Calculated properties

HSE06 gives Si on B's site next to a vacancy of N in h-BN (space group P63/mmc) (at the measured lattice, charge +1, spin 1/2, about C2 symmetry, nucleus: B with 2 N at 1.41 to 1.42 Å, with the most spin, mean of 2 alike) (remark: in a test radical the isotropic part was over 25% off the all-electron value) an isotropic ¹¹B hyperfine coupling a of 182 MHz and an axial ¹¹B hyperfine coupling b (A∥ = a + 2b) of 18.8 MHz.